1. 2H-copper aluminum oxide, Ta at the Cu position (TaCu), 12.5% Ta substitution: PBEsol (remark: doubtful: the moment doesn't fit the electron count, so bands are partly filled on this k-mesh) total spin magnetic moment of the cell 1.84 Bohr magnetons, largest atomic spin magnetic moment 0.485 Bohr magnetons
2. (11-20)-oriented KScS$_2$ surface in No. 166, 7.6 Å thick film: LDA (remark: doubtful: it includes the strain energy of another functional's geometry) surface energy 0.73 J/m²
3. hexagonal elpasolite Cs$_2$NaGaF$_6$, Hg at the Na position (HgNa), 1 in every 4 substituted: r2SCAN theoretical widest gap in the density of states around E$_F$ 3.370 eV, theoretical E$_{LUMO}$ − E$_{HOMO}$ 0.298 eV
4. Y3NiIn5 in P-62m: PBEsol elastic stiffness coefficient c$_{33}$ 115.6 GPa, elastic stiffness coefficient c$_{44}$ 67.52 GPa, ν$_{VRH}$ 0.239, speed of sound (longitudinal, polycrystalline) 4.400 km s⁻¹, transverse elastic wave velocity in the polycrystal 2.576 km s⁻¹, Θ$_D$ (elastic) 300.2 K
5. Hf$_2$Ag$_5$Au$_3$ in No. 38: HSE06 theoretical energy gap 0.00 eV
6. sodium cyanide (NaCN) in No. 62: LDA (remark: doubtful: it includes the strain energy of another functional's geometry) formation enthalpy -0.10 eV atom⁻¹; vs measured: NaCN (Fm-3m): formation enthalpy = -87.5 kJ/mol (298 K)
7. NiCuGa$_4$ in No. 69, Au at the Ni position (AuNi), 1 in every 4 substituted: r2SCAN (remark: doubtful: the k-mesh, or the interpolation on it, may be too coarse) cell parameter a 8.567 Å, lattice parameter b 8.452 Å, cell parameter along the c axis 10.04 Å
8. Hf2ZrN in Pnna, neutral Zr interstitial, 32-atom cell: HSE12s mean density of states in a window of roughly ±0.4 eV centred on E$_F$ 0.434 states/eV per atom
9. Co4Ni8Cu in C2/m, (100) surface, 7.7 Å film: PBEsol surface energy 2.91 J/m²
10. PtS$_2$O$_8$ in No. 12, Sb at the Pt position (SbPt), 1 in every 4 substituted: MS-B86bl total spin magnetic moment of the cell 0.999 Bohr magnetons, largest atomic spin magnetic moment 0.282 Bohr magnetons
11. In2GaSb3 in P21, Cd substituting for Ga, 1 in 4: HSE06 (remark: doubtful: it includes the strain energy of another functional's geometry) substitutional energy 0.74 eV
12. AuCu3-type UPb3 in Pm-3m, neutral Pb-on-U antisite, 32-atom cell, U-rich: TM (remark: not the ground state; doubtful: it includes the strain energy of another functional's geometry) formation energy 0.05 eV